At the transition-state theory with Eckart tunneling on ωB97M-V//ωB97X-D3(BJ) level, the gas-phase addition pathway from VOCl3 + BCl3 to V(BCl2O)Cl4 (remark: not checked against measurements; may be far slower at low pressure) shows a log10 of the high-pressure-limit rate constant (cm³ molecule⁻¹ s⁻¹) at 100 °C of -25.5, a log10 of the high-pressure-limit rate constant (cm³ molecule⁻¹ s⁻¹) at 200 °C of -23.4, a log10 of the high-pressure-limit rate constant (cm³ molecule⁻¹ s⁻¹) at 300 °C of -22.0 and a log10 of the high-pressure-limit rate constant (cm³ molecule⁻¹ s⁻¹) at 400 °C of -20.9.
At the r2SCAN on r2SCAN+rVV10 geometries level, the reaction Te-O + NH3 → Te-NH2 + H-O of one molecule with one Te-O bond in amorphous TeO2 (at one 1.99 Å bond picked as typical, with the attacked Te bonded to 4 O, and the leaving O to 2 Te at an angle of 123° to the bond) (remark: barely checked against measurements; a learned potential made the glass; probably about 0.2 eV too low, to judge by coupled cluster on molecules; the attacked bond doesn't fully break) shows a ΔE‡ (relative to the separated gas molecule and glass) of 1.94 eV.
According to RPBE//r2SCAN+rVV10, the reaction 1/2 O2(g) → O(surface) on diamond(100)-(2×1), with one H on each dimer atom, after adsorbing 7.9 O per nm² (1.01 nm² cell) (remark: r2SCAN+rVV10 missed its lab check on metals) has an avg. reaction energy, zero to current coverage of -1.41 eV and a mean energy change of the reaction on going from 2.0 nm⁻² to this coverage of -1.47 eV.
According to LAK on r2SCAN geometries, an O atom (neighbours Ga at 2.11 Å (which has 5 O), In at 2.16 Å (5 O), In at 2.18 Å (5 O), In at 2.20 Å (6 O); 3.09 Å from the defect) at an O vacancy (charge +2; the missing O was bonded to 1 Ga and 2 Zn; nearest metals Zn at 2.1 Å, Ga at 2.1 Å, Zn at 2.9 Å, In at 2.9 Å and Ga at 3.1 Å) in amorphous phase of InGaZnO4 (3 K/ps quench) (remark: such values missed their lab check; a learned potential made the glass; includes a lasting rearrangement of the glass) has a C_Q (e²qQ/h) of ¹⁷O of -1.39 MHz and a ηQ of 0.89.
At the dielectric-dependent range-separated hybrid r2SCAN level, 1T-HfS2 (monolayer, free-standing), defect: Sn adatom (remark: depends on the cell's size; such values missed their lab check) shows a (0/-) level relative to the valence band maximum of 2.68 eV, a (0/-) level's depth below the conduction band minimum of 0.37 eV, a vacuum-aligned ε(0/-1) of -4.81 eV, a (-/2-) level relative to the valence band maximum of 3.15 eV, a (-/2-) level's depth below the conduction band minimum of -0.09 eV and a vacuum-aligned ε(-1/-2) of -4.35 eV.
According to r2SCAN+rVV10, a parallel GaSe-type InS/SnSe2 heterobilayer (InS on top) in AbC/BccB stacking (atomic planes listed from the bottom, A/B/C for anions, layers strained to share one in-plane unit cell) (remark: not checked against measurements) has a valence band maximum at 0.25 of the way from Γ to M relative to the upper vacuum level of -6.398 eV, a layer 1 character of the valence-band maximum (bottom layer = 1) of 100 %, a layer 2 character of the valence-band maximum (bottom layer = 1) of 0.00 %, a CB edge position (M point) vs. top vacuum level of -5.295 eV, a share of the CBM partial charge density in layer 1 from the bottom of 98 % and a share of the CBM partial charge density in layer 2 from the bottom of 2 %.
At the r2SCAN+rVV10 level, a wurtzite Al0.67Sc0.33N(0001) thin-film capacitor with its top and bottom Mo(110) electrodes shorted together (8 cation planes thick, ordered alloy with zigzag chains of the rarer cation, bcc Mo strained to fit the film, single domain, with Ti in place of the metal of the electrode's first plane at its top interface, polarized toward the top interface, planes counted from the interface that the polarization points away from) (remark: not checked against measurements; an interface reacted) shows an out-of-plane polar offset Δz(cation–anion) at cation plane 7 of 0.50 Å and an out-of-plane polar offset Δz(cation–anion) at cation plane 8 of -0.10 Å.
At the r2SCAN ΔSCF on r2SCAN+rVV10 geometries level, a surface Mo atom (bonded to O and 10 Mo, and to O of the adsorbate; 1.0 Å below the adsorbate-free surface's top heavy atom) beside intact adsorbed tricarbonyl(1,3-cyclohexadiene)ruthenium on 0.5 ML O(3-fold hollow)/Mo(110)-(2×1) (coverage 0.89 × 10¹⁴ cm⁻²) (remark: its lab check passed, but had no case like this; a bond of the surface opens) shows a Mo 3d5/2 BE (vs. EF, one-point calibration to experiment) of 228.28 eV, a molybdenum 3d5/2 core-electron binding energy shift (ΔCEBE) from the same level in the substrate of 0.38 eV, a Mo 3d5/2 XPS shift due to initial-state effects, measured from the substrate's own peak of 0.51 eV and a final-state contribution to the Mo 3d5/2 core-level shift relative to the substrate peak of -0.13 eV.
According to r2SCAN ΔSCF on r2SCAN+rVV10 geometries, a C atom (bonded to H and 2 C; one of 5 alike) of intact adsorbed aniline on clean GaAs(110) surface (coverage 0.74 × 10¹⁴ cm⁻²) (remark: not checked against measurements; less sure, as electrons probably drifted into a level that the hole pulls down) has a C 1s core-level shift (CLS) vs. C bonded to H and 2 C in gas-phase aniline, averaged over 5 such atoms of 0.00 eV and a final-state (screening) part of the C 1s shift (relative to C bonded to H and 2 C in gaseous aniline, a mean over 5 such atoms) of -1.23 eV.
According to HSE06-D3(BJ)//r2SCAN+rVV10, the reaction PHC(CH3)3* → PH2* + CH2C(CH3)2(g) (β-hydride elimination; the group's β H atom goes to the P atom that bore the alkyl) at the two atoms of one dimer (Ge-PHC(CH3)3 and Ge-H) on otherwise H-terminated Ge(001)-(2×1) (surface cell area 2.56 nm²) (remark: not checked against measurements) has a reaction energy to the separated products of 1.32 eV, a reaction energy to the adsorbed products, before desorption of 1.05 eV and a desorption energy E_des (gaseous product) of 0.27 eV.
According to rev-vdW-DF2 with HSE06 band edges, interstitial Li in Al2SbAs in P-4m2 (an ordered alloy, with the pure elements as reservoirs) (remark: a lower state may be missing; not checked against measurements) has an energy of defect formation with the Fermi level at the gap centre of -0.56 eV and a thermodynamically stable charge state at EF = E_VBM + Eg/2 of 1 e.
According to LAK on r2SCAN geometries, an In atom (bonded to 6 O at 2.09 to 2.56 Å) in amorphous In-Ga-Zn oxide (In:Ga:Zn = 3:2:1) (defect-free, quenched sample 5) (remark: such values missed their lab check, which had only other elements; a learned potential made the glass) has a C_Q (e²qQ/h) of ¹¹⁵In of -212 MHz.
According to r2SCAN+rVV10 on r2SCAN geometries, Mo_i in amorphous GeS2 (ground-state site in each structural model, averaged over models) (remark: not checked against measurements; a learned potential made the glass; the guest binds to a flaw of the glass in some cells; inside a band) has a (4+/3+) level relative to the valence band maximum of -0.85 eV and a (3+/+) level relative to the valence band maximum of -0.22 eV.
According to LDA on r2SCAN+rVV10 geometries, the short-circuited Mo(110)/Pca2_1-ZrO2(001)/Mo(110) heterostructure (8 cation planes thick, bcc Mo strained to fit the film, abrupt single-domain model, polarization counted from cubic fluorite, with 1/2 N added for each outermost cation at its top interface, polarized away from the top interface) (remark: not checked against measurements) has a change in conduction band offset at the top electrode relative to the stoichiometric interface of 0.10 eV.
At the PBEsol on HSE06 geometries level, Ru incorporated on the Sn sublattice in rutile tin dioxide (charge state 0, spin S = 1, roughly D2h local symmetry) shows a total spin-up minus spin-down population of the O atoms of 0.60 electrons, a total spin-up minus spin-down population of the Ru atoms of 1.41 electrons and a total spin-up minus spin-down population of the Sn atoms of -0.01 electrons.
According to LAK on r2SCAN geometries, heavily zirconium-doped GaAs (F-43m, 1.4×10²¹ dopant atoms/cm³ on 6.25% of the gallium sites) (non-SOC calculation, ordered array of neutral impurities, host at its undoped r2SCAN lattice constants) (remark: not checked against measurements) has a conduction valley offset ΔEL from the band edge (undoped host) of 0.276 eV and a L-valley energy shift with respect to the CB edge due to doping of -0.087 eV.